Calculations on MgSn3 [I4/mmm] with DFT-r2SCAN yield a plasma frequency of 8.72 eV, a rms Fermi velocity of 13.1 ×10⁵ m/s, a resistivity times mean free path of 8.76 ×10⁻¹⁶ Ω m², a lowest plasma frequency of 8.34 eV, a highest plasma frequency of 9.43 eV and a resistivity times mean free path along best axis of 7.24 ×10⁻¹⁶ Ω m².
Calculations on Ac3Os2O10 [C2/m] with DFT-r2SCAN yield a plasma frequency of 0.59 eV, a rms Fermi velocity of 0.91 ×10⁵ m/s, a resistivity times mean free path of 137 ×10⁻¹⁶ Ω m², a lowest plasma frequency of 0.29 eV, a highest plasma frequency of 0.78 eV and a resistivity times mean free path along best axis of 80.5 ×10⁻¹⁶ Ω m².
With DFT-r2SCAN, we obtain for Ta2CAs [P6_3/mmc] a plasma frequency of 5.52 eV, a rms Fermi velocity of 7.74 ×10⁵ m/s, a resistivity times mean free path of 12.8 ×10⁻¹⁶ Ω m², a lowest plasma frequency of 5.23 eV, a highest plasma frequency of 6.07 eV and a resistivity times mean free path along best axis of 11.1 ×10⁻¹⁶ Ω m².
With DFT-r2SCAN, we obtain for Ca2Ag2Ge [C2/c] a plasma frequency of 2.06 eV, a rms Fermi velocity of 4.40 ×10⁵ m/s, a resistivity times mean free path of 53.7 ×10⁻¹⁶ Ω m², a lowest plasma frequency of 1.56 eV, a highest plasma frequency of 2.43 eV and a resistivity times mean free path along best axis of 42.5 ×10⁻¹⁶ Ω m².
With DFT-r2SCAN, we obtain for Li2Pd [P6/mmm] a plasma frequency of 6.03 eV, a rms Fermi velocity of 9.18 ×10⁵ m/s, a resistivity times mean free path of 12.7 ×10⁻¹⁶ Ω m², a lowest plasma frequency of 4.64 eV, a highest plasma frequency of 8.12 eV and a resistivity times mean free path along best axis of 7.31 ×10⁻¹⁶ Ω m².
Calculations on Y3Fe8Ni [R-3m] with DFT-r2SCAN yield a plasma frequency of 3.13 eV, a rms Fermi velocity of 3.31 ×10⁵ m/s, a resistivity times mean free path of 18.7 ×10⁻¹⁶ Ω m², a lowest plasma frequency of 2.70 eV, a highest plasma frequency of 3.33 eV and a resistivity times mean free path along best axis of 16.6 ×10⁻¹⁶ Ω m².
Calculations on SrCaLa2S4 [P2/m] with r2SCAN+rVV10 yield a plasma frequency of 3.81 eV, a rms Fermi velocity of 5.88 ×10⁵ m/s, a resistivity times mean free path of 20.9 ×10⁻¹⁶ Ω m², a lowest plasma frequency of 3.33 eV, a highest plasma frequency of 4.10 eV and a resistivity times mean free path along best axis of 18.5 ×10⁻¹⁶ Ω m².
Calculations on Ti2Pd6Au [C2/m] with DFT-r2SCAN yield a plasma frequency of 2.97 eV, a rms Fermi velocity of 2.58 ×10⁵ m/s, a resistivity times mean free path of 17.7 ×10⁻¹⁶ Ω m², a lowest plasma frequency of 2.68 eV, a highest plasma frequency of 3.37 eV and a resistivity times mean free path along best axis of 15.5 ×10⁻¹⁶ Ω m².
Calculations on Co3PtTe8 [C2/m] with r2SCAN+rVV10 yield a plasma frequency of 3.97 eV, a rms Fermi velocity of 5.71 ×10⁵ m/s, a resistivity times mean free path of 19.8 ×10⁻¹⁶ Ω m², a lowest plasma frequency of 2.93 eV, a highest plasma frequency of 4.51 eV and a resistivity times mean free path along best axis of 15.6 ×10⁻¹⁶ Ω m².
With DFT-r2SCAN, we obtain for Mg3Ir2CuIn3 [P-62m] a plasma frequency of 4.82 eV, a rms Fermi velocity of 6.35 ×10⁵ m/s, a resistivity times mean free path of 14.4 ×10⁻¹⁶ Ω m², a lowest plasma frequency of 4.39 eV, a highest plasma frequency of 5.03 eV and a resistivity times mean free path along best axis of 14.4 ×10⁻¹⁶ Ω m².
Calculations on Pd9CuGa2 [P4/mmm] with DFT-r2SCAN yield a plasma frequency of 3.89 eV, a rms Fermi velocity of 2.94 ×10⁵ m/s, a resistivity times mean free path of 11.0 ×10⁻¹⁶ Ω m², a lowest plasma frequency of 3.71 eV, a highest plasma frequency of 3.98 eV and a resistivity times mean free path along best axis of 10.8 ×10⁻¹⁶ Ω m².
Calculations on Ca5AuZn4 [P4/mmm] with DFT-r2SCAN yield a plasma frequency of 5.65 eV, a rms Fermi velocity of 6.82 ×10⁵ m/s, a resistivity times mean free path of 11.5 ×10⁻¹⁶ Ω m², a lowest plasma frequency of 5.38 eV, a highest plasma frequency of 5.78 eV and a resistivity times mean free path along best axis of 10.8 ×10⁻¹⁶ Ω m².